{"formula": "an O vacancy near the interface of amorphous SiO2 on monolayer MoS2", "case": "2.5 Å into the amorphous SiO2 from interface 1, total charge 0, reaction: Si-Si + H2 → Si-H + H-Si", "xc": "HSE06+D3(BJ)", "remark": "one path at one site in one model; an end point may not be fully relaxed; not checked against measurements", "energy of the initial state relative to the neutral site alone and H2 in the gas [eV]": -0.18, "energy of the transition state relative to the neutral site alone and H2 in the gas [eV]": 1.77, "energy of the final state relative to the neutral site alone and H2 in the gas [eV]": -1.74}
{"formula": "gas-phase dissociative electron attachment e⁻ + TeH(OMe) → TeH⁻ + OCH3", "xc": "CCSD(T)//ωB97X-D3(BJ)", "remark": "not checked against measurements", "thermochemical threshold energy at 0 K [eV]": 0.07}
{"formula": "pristine Cu(111)", "case": "ordered monolayer of the alkyne C10H18 (R-C≡CH → RCC* + ½ H2, R = octyl)", "xc": "rev-vdW-DF2", "remark": "not checked against measurements; a small difference, which magnifies errors", "reaction energy per added molecule (on going from 3.64 to 4.55 per nm², negative if favourable) [eV]": -1.1, "reaction energy per added molecule (on going from 4.55 to 5.21 per nm², negative if favourable) [eV]": -1.2}
{"formula": "tetragonal (P42/nmc) Hf0.5Zr0.5O2:La with La at a cation-site fraction of 6.25% and compensating V_O at an O-site fraction of 1.56%", "case": "clamped to the polar phase's (111) plane at -2% biaxial strain, in its own lowest orientation, one quasi-random Hf15Zr15La2O63 cell", "xc": "r2SCAN+rVV10", "remark": "the tetragonal cell is distorted, and is tetragonal only on average", "mean Bader charge of La [e]": 2.15, "mean Bader charge of Hf [e]": 2.72, "mean Bader charge of Zr [e]": 2.69, "mean Bader charge of O [e]": -1.36}
{"formula": "tetragonal (P42/nmc) Hf0.5Zr0.5O2 doped with 12.5 at.% Ce (cation basis)", "case": "clamped to the polar phase's (001) plane at -2% biaxial strain, in its own lowest orientation, one quasi-random Hf14Zr14Ce4O64 cell", "xc": "r2SCAN+rVV10", "density [g/cm³]": 8.207, "effective polar phonon frequency [cm-1]": 194}
{"formula": "thermal ALD of Rh on Rh(111) from RhH(CO)4, then O2, then H2", "case": "doses: 10 Pa for 2 s then 100 Pa for 10 s then 100 Pa for 10 s, with 5 s purges", "xc": "a mean-field microkinetic model on optB88-vdW//rev-vdW-DF2 (worse than guessing on published processes)", "remark": "this model missed its lab check; the model has no sink for the precursor's carbon, so any that stays limits growth; unlimited, CVD-like growth from an endless supply of gas", "net Rh growth per cycle (100 °C) [atoms/nm²]": 26, "net Rh growth per cycle (200 °C) [atoms/nm²]": 16000, "net Rh growth per cycle (300 °C) [atoms/nm²]": 150000, "net Rh growth per cycle (400 °C) [atoms/nm²]": 140000}
{"formula": "H-covered Ge(110)", "case": "reaction Si3H8(g) + H* → SiH3* + Si2H6(g) (exchange with a surface group; the two bonds swap partners) at a surface Ge atom, 1.36 nm² cell", "xc": "ωB97M-V//r2SCAN+rVV10", "remark": "not checked against measurements; a lower path may exist", "activation barrier (from the adsorbed state) [eV]": 2.51, "transition-state energy (relative to the separated reactants) [eV]": 2.08, "reverse barrier (from the adsorbed products) [eV]": 2.76, "overall barrier (largest rise from any state to a later one, desorption included) [eV]": 2.51}
{"formula": "reaction Cu(iPr-amd)* → Cu(CH3CH(CH2)NC(CH3)NCH(CH3)CH3)* + H* on Al-terminated θ-CuAl2(001)", "case": "iPr-amd: N,N'-diisopropylacetamidinate", "xc": "harmonic transition-state theory on r2SCAN+rVV10//rev-vdW-DF2", "remark": "the same calculation in rev-vdW-DF2 missed its lab check on barriers", "log10 of the forward rate constant in s⁻¹ (200 °C)": -1.6, "log10 of the forward rate constant in s⁻¹ (300 °C)": 0.8, "log10 of the forward rate constant in s⁻¹ (400 °C)": 2.5, "log10 of the backward rate constant in s⁻¹ (300 °C, per site at unit coverages)": 2.8, "log10 of the reaction probability per collision from the gas (300 °C)": 0.0}
{"formula": "gas-phase dissociation SiH2(NEt2)2⁺ → SiH2(NEt2)⁺ + NEt2", "xc": "ωB97M-V//ωB97X-D3(BJ)", "remark": "not checked against measurements", "dissociation energy at 0 K [eV]": 2.53}
{"formula": "gas-phase ion-pair formation e⁻ + Ir(MeCp)(chd) → Ir(chd)⁺ + MeCp⁻ + e⁻", "case": "chd: 1,3-cyclohexadiene", "xc": "ωB97M-V//ωB97X-D3(BJ)", "remark": "not checked against measurements", "thermochemical threshold energy at 0 K [eV]": 9.94}
{"formula": "the aqueous cleavage of the Si-N bond of SiH-NH at a corner of the cage Si4(NH)6, whose other corners bear H (a cluster model of silicon nitride) by acid hydrolysis with H3O⁺", "case": "3 further explicit waters, etchant at 1 mol/L, associative path", "xc": "ωB97M-V/C-PCM//B3LYP-D4", "remark": "this method missed its lab check; no saddle was found, so a constrained structure stands in for it", "Gibbs energy of the first transition state relative to the separated reactants (Si-O forms, 25 °C) [kJ/mol]": 1.7}
{"formula": "interstitially incorporated Pt in amorphous Ta4N5", "case": "relaxed from the largest voids, mean over sites", "xc": "PBEsol on r2SCAN geometries", "remark": "not checked against measurements; a learned potential made the glass", "solution energy (against bulk Pt) [eV]": 0.11}
{"formula": "the aqueous cleavage of the Ge-O bond of GeCl3-OGeH3 (a cluster model of GeO2) by water", "case": "3 further explicit waters, in pure water, associative path", "xc": "r2SCAN-D4/SMD//B3LYP-D4", "remark": "this method missed its lab check; in ωB97M-V/SMD it lies below a neighboring minimum, so is no barrier from that side", "Gibbs energy of the third transition state relative to the separated reactants (H transfer, 25 °C) [kJ/mol]": 13.6}
{"formula": "amorphous indium-gallium oxide (1:2 In:Ga)", "case": "O atom (bonded to 1 In and 2 Ga at 1.81 to 2.17 Å), defect-free, quenched sample 2", "xc": "HSE06 on r2SCAN geometries", "remark": "such values missed their lab check; a learned potential made the glass", "quadrupole coupling C_Q of ¹⁷O [MHz]": 5.91}
{"formula": "a free-standing (01-11) film of 6 cation layers cut from hexagonal (P-3m1) La2O3", "case": "indexed on a 3.9 × 3.9 × 6.1 Å cell, 2×1 cell, with 1 × (O replaced by 2 F) on each face per 55 Å² cell", "xc": "r2SCAN+rVV10", "remark": "not checked against measurements; the k-mesh can miss a band edge", "electron affinity (from the bulk band edge, mean of both faces) [eV]": 1.69}
{"formula": "tetragonal N1 W2", "sg": "I41/amd, #141", "case": "randomly placed Al atoms on W sites, 3.1 per 100 lattice sites, or 5% of the W sites", "xc": "PBEsol", "density of states at the Fermi level [states/(eV atom)]": 0.50}
{"formula": "reaction CO* → C* + O* on Ir(111) precovered with 3.9 CH per nm²", "case": "1.03 nm² cell", "xc": "r2SCAN+rVV10//rev-vdW-DF2", "remark": "the same calculation in rev-vdW-DF2 missed its lab check on clean surfaces' barriers", "activation barrier from the adsorbed reactant [eV]": 3.56, "reverse activation barrier from the separately adsorbed products [eV]": 1.93, "energy of the transition state relative to the gas-phase reactant [eV]": 1.31, "energy of the transition state less that on the clean surface, both relative to the gas [eV]": 0.49}
{"formula": "layered hexagonal (held flat) ZnO with Mg on 66.7% of the cation sites", "case": "clamped to the wurtzite phase's (0001) plane at 0% biaxial strain, one quasi-random Mg32Zn16O48 cell", "xc": "HSE06 on r2SCAN+rVV10 geometries", "remark": "not checked against measurements", "energy relative to the wurtzite film [meV per formula unit]": 169.7}
{"formula": "amorphous Si3N4 with 4.3 NH2 and 4.3 NH per nm², carrying the product of N-H* + Ru(C6H6)(chd) → N-Ru(C6H6)(chd·H)*", "case": "reaction Ru(C6H6)(chd·H)* + H2 → RuH(C6H6)(chd·H)* + H* (with that H on an atom that held the fragment), 1.16 nm² cell, gas at 10 Pa", "xc": "transition-state theory on HSE06-D3(BJ)//r2SCAN+rVV10", "remark": "not checked against measurements; a lower path may exist; its edge-sharing tetrahedra may be unusually reactive; one patch of a glass that a learned potential made; the precursor's own reaction is doubtful; the slab has a lower form; with estimated vibrations", "log10 of the rate constant of the reaction from the adsorbed state in s⁻¹ (250 °C)": 7.2}
{"formula": "Si solute at the Σ5(001) twist GB in bcc Mo", "case": "1.01 solute atoms per nm²", "xc": "RPBE", "remark": "the same calculation in r2SCAN missed its lab check", "segregation energy from its most stable site in bulk Mo (negative if bound) (most stable site) [eV]": -0.87}
{"formula": "GaAs (F-43m) with 6.25% of the Ga atoms replaced by Sn (1.4×10²¹ cm⁻³)", "case": "periodic array of neutral dopants, at the undoped r2SCAN lattice, no spin-orbit coupling", "xc": "HSE06 on r2SCAN geometries", "remark": "not checked against measurements; the Fermi level is uncertain; the sampled k-points may miss some valleys", "Fermi level above the conduction band edge [eV]": 0.808}
{"formula": "O vacancy holding one H in amorphous In-Ga oxide (In:Ga = 2:1)", "case": "mean over sites, Fermi level at the conduction band minimum, against ½O2 and ½H2", "xc": "HSE06", "remark": "a learned potential made the glass; not checked against measurements", "formation energy (charge +1) [eV]": 2.86}
{"formula": "Hf0.5Zr0.5O2 (polar orthorhombic Pca2₁) doped with Sr on 9.38% of the cation sublattice and charge-balanced by vacancies on 4.69% of O sites", "case": "stress-free, one quasi-random Zr15Hf14Sr3O61 cell, single domain, axis 1 the long one and 3 along the polarization as counted from fluorite", "xc": "r2SCAN+rVV10", "remark": "not checked against measurements", "elastic constant C44 [GPa]": 73, "elastic constant C55 [GPa]": 59, "elastic constant C66 [GPa]": 88}
{"formula": "H in place of one Al atom in the top plane of the Al/Ir-terminated IrAl(110) surface", "case": "H sits at the side of the vacancy, whose formation is included", "xc": "RPBE on rescaled rev-vdW-DF2 geometries", "remark": "the same calculation in rev-vdW-DF2 missed its lab check on pure metals", "substitution energy (H taken from gaseous ½ H2, Al returned to solid Al) [eV]": 2.66, "segregation energy (from the like site 4.4 Å deep, negative if this site is favored) [eV]": -0.13}